According to PBE, LiInAsCl in P-6m2 has a density of states within about 0.2 eV of the Fermi level of 1.123 states/eV per atom and a mean Fermi velocity of 2.271 10⁵ m/s.